{"compound": "amorphous ZnSnSiHfOx (Zn:Sn:Si:Hf = 60:23:12:5)", "method": "r2SCAN", "remark": "a learned potential made the glass", "static dielectric constant": 11.4}
{"compound": "amorphous Si–Se (19 at.% Si and 81 at.% Se)", "method": "r2SCAN with HSE06's shift", "remark": "a learned potential made the glass", "refractive index at 1550 nm": 2.318}
{"compound": "amorphous Sn–Sb–Te (13 at.% Sn, 8 at.% Sb and 79 at.% Te)", "method": "r2SCAN with HSE06's shift", "remark": "a learned potential made the glass", "refractive index at 1550 nm": 5.146}
{"compound": "amorphous In-Zn-O (cation ratio In:Zn = 68:32)", "method": "r2SCAN+rVV10", "remark": "a learned potential made the glass", "density [g/cm³]": 6.583, "Young's modulus [GPa]": 108, "mean coordination of the cations": 5.15, "mean bond length [Å]": 2.115, "formation energy [eV/atom]": -1.71}
{"compound": "amorphous Ge–Si–Te–Se (22 at.% Ge, 20 at.% Si, 51 at.% Te and 7 at.% Se)", "method": "r2SCAN with HSE06's shift", "remark": "a learned potential made the glass; this method failed a lab check: Tauc gap, between like materials", "calculated Tauc gap [eV]": 1.04}
{"compound": "amorphous Sn11In7Se76Te6", "method": "r2SCAN+rVV10", "remark": "a learned potential made the glass", "density [g/cm³]": 4.813, "Young's modulus [GPa]": 17.6, "mean coordination": 2.57, "mean bond length [Å]": 2.548, "formation energy [eV/atom]": -0.144}
{"compound": "amorphous Zn80In15Ga5 oxide", "method": "r2SCAN+rVV10", "remark": "a learned potential made the glass", "density [g/cm³]": 5.740, "Young's modulus [GPa]": 89.2, "mean coordination of the cations": 4.28, "mean bond length [Å]": 2.005, "formation energy [eV/atom]": -1.59}
{"compound": "amorphous AlHfSiOx (Al:Hf:Si = 43:30:27)", "method": "r2SCAN+rVV10", "remark": "a learned potential made the glass", "density [g/cm³]": 4.972, "Young's modulus [GPa]": 124, "mean coordination of the cations": 4.93, "mean bond length [Å]": 1.883, "formation energy [eV/atom]": -3.27}
{"compound": "amorphous Ge–Si–Te (17 at.% Ge, 41 at.% Si and 42 at.% Te)", "method": "r2SCAN with HSE06's shift", "remark": "a learned potential made the glass", "refractive index at 1550 nm": 3.745}
{"compound": "amorphous Zr-Y-O-N (cation ratio Zr:Y = 58:42, N/(N+O) = 0.42)", "method": "r2SCAN", "remark": "a learned potential made the glass", "static dielectric constant": 23.9}
{"compound": "amorphous Ge–Si–Te–S (31 at.% Ge, 9 at.% Si, 43 at.% Te and 17 at.% S)", "method": "r2SCAN", "remark": "a learned potential made the glass", "static dielectric constant": 16.9}
{"compound": "amorphous B0.863N0.137:H (27 at.% H, 2.387 g/cc)", "method": "r2SCAN+rVV10", "remark": "a learned potential made the glass", "Young's modulus [GPa]": 331, "mean coordination": 5.57, "mean bond length [Å]": 1.722, "formation energy [eV/atom]": 0.00397, "pressure [GPa]": 20}
{"compound": "amorphous Hf-Sr-O-N (cation ratio Hf:Sr = 62:38, N/(N+O) = 0.4)", "method": "r2SCAN", "remark": "a learned potential made the glass", "static dielectric constant": 18.4}
{"compound": "amorphous Ga–Ge–As–Se (12 at.% Ga, 46 at.% Ge, 11 at.% As and 31 at.% Se)", "method": "r2SCAN with HSE06's shift", "remark": "a learned potential made the glass; this method failed a lab check: Tauc gap, between like materials", "calculated Tauc gap [eV]": 0.683}
{"compound": "amorphous Si49C23N19H9 at 2.643 g/cm³", "method": "r2SCAN", "remark": "a learned potential made the glass", "static dielectric constant": 11.3}
{"compound": "amorphous InGaGeOx (In:Ga:Ge = 69:23:8)", "method": "r2SCAN with HSE06's shift", "remark": "a learned potential made the glass", "refractive index at 633 nm": 2.054}
{"compound": "amorphous SiLaMgOx (Si:La:Mg = 56:38:6)", "method": "a learned potential", "density [g/cm³]": 4.075, "number density [atoms/nm³]": 68.89, "mean coordination of the cations": 5.30}
{"compound": "amorphous (In0.77Ga0.23)2O3", "method": "r2SCAN", "remark": "a learned potential made the glass", "static dielectric constant": 16.1}
{"compound": "amorphous As24Te76", "method": "a learned potential", "density [g/cm³]": 5.637, "number density [atoms/nm³]": 29.53, "mean coordination": 2.557}
{"compound": "amorphous TiNbAlTaOx (Ti:Nb:Al:Ta = 33:31:30:6)", "method": "r2SCAN", "remark": "a learned potential made the glass", "static dielectric constant": 19.7}
{"compound": "amorphous GeSbSe (atomic ratio Ge:Sb:Se = 10:20:70)", "method": "r2SCAN+rVV10", "remark": "a learned potential made the glass", "density [g/cm³]": 4.703, "Young's modulus [GPa]": 16.9, "mean coordination": 2.46, "mean bond length [Å]": 2.509, "formation energy [eV/atom]": -0.135}
{"compound": "amorphous Ge–Te–Se (15 at.% Ge, 8 at.% Te and 77 at.% Se)", "method": "r2SCAN with HSE06's shift", "remark": "a learned potential made the glass", "refractive index at 1550 nm": 2.704}
{"compound": "amorphous Hf-Y-Al-Si-O-N (cation ratio Hf:Y:Al:Si = 73:13:9:5, N/(N+O) = 0.06)", "method": "r2SCAN", "remark": "a learned potential made the glass", "static dielectric constant": 16.9}
{"compound": "amorphous InSnSiWOx (In:Sn:Si:W = 63:23:8:6)", "method": "r2SCAN with HSE06's shift", "remark": "a learned potential made the glass", "calculated Tauc gap [eV]": 2.64, "refractive index at 633 nm": 2.032}